Computed values

| Formula | Space group | Theory | Result |
|---|---|---|---|
| PdTaF6 | I4/mmm | r2SCAN | electrons per atom (filled shells, Pd 4d) 9.0; band centre from the valence band top (filled shells, Pd 4d) -1.14 eV; electrons per atom (filled shells, Ta 5d) 2.0; band centre from the valence band top (filled shells, Ta 5d) -7.67 eV; electrons per atom (filled shells, F 2p) 5.5; band centre from the valence band top (filled shells, F 2p) -6.34 eV |
| ScZr$_{4}$Pt$_{5}$Sn$_{5}$ | R3m, no. 160 | r2SCAN | mean Bader basin volume (Sc) 11.4 Å³; mean Bader basin volume (Zr) 14.8 Å³; mean Bader basin volume (Pt) 27.3 Å³; mean Bader basin volume (Sn) 23.5 Å³ |
| ZrNi$_{5}$B$_{2}$ | Immm, no. 71 | r2SCAN | field gradient Vzz (Zr) -4.23 ×10²¹ V/m²; field gradient's asymmetry (Zr) 0.65; quadrupole coupling size (Zr) 18.0 MHz; highest NQR line (Zr) 5.05 MHz; field gradient Vzz (B) 0.52 ×10²¹ V/m²; field gradient's asymmetry (B) 0.23 |
| PbNpBr6 | C2/m | r2SCAN+rVV10 | sizes of spin moments (with spin-orbit coupling, Np) 2.81 μB; net spin moment (with spin-orbit coupling) 2.88 μB per formula unit |